Within r2SCAN, tetragonal Ti₄Ni₂Cu₂Hg₃ (space group I4/mmm, no. 139) (remark: the magnetic order is undecided) is found to have a highest magnetic moment on any atom of 0.65 μB, a saturation magnetisation μ_0M_s of 0.00 T, an abs((N_↑ − N_↓)/(N_↑ + N_↓)) at E_F of 0.0 % and a magnetic energy difference ΔE = E_other − E_FM (lowest-energy other order) of -2 meV per magnetic atom.

Th3N3H2 (space group R3m) was studied in r2SCAN+rVV10, where its highest magnetic moment on any atom equals 0.09 μB, its saturation magnetisation μ_0M_s equals 0.08 T, its abs((N_↑ − N_↓)/(N_↑ + N_↓)) at E_F equals 73 % and its magnetic energy difference ΔE = E_other − E_FM (lowest-energy other order) equals 59 meV per magnetic atom.

Within r2SCAN, orthorhombic Gd₂Ni₂Pb (space group Cmmm, no. 65) is found to have a highest magnetic moment on any atom of 7.09 μB, a saturation magnetisation μ_0M_s of 0.00 T, an abs((N_↑ − N_↓)/(N_↑ + N_↓)) at E_F of 0.0 % and a magnetic energy difference ΔE = E_other − E_FM (lowest-energy other order) of -5 meV per magnetic atom.

Within r2SCAN, monoclinic CaPr₂Pd₂ (space group C2/m, no. 12) (remark: 4f moments left out) is found to have a highest magnetic moment on any atom of 0.10 μB, a saturation magnetisation μ_0M_s of 0.05 T, an abs((N_↑ − N_↓)/(N_↑ + N_↓)) at E_F of 3 % and a magnetic energy difference ΔE = E_other − E_FM (lowest-energy other order) of 20 meV per magnetic atom.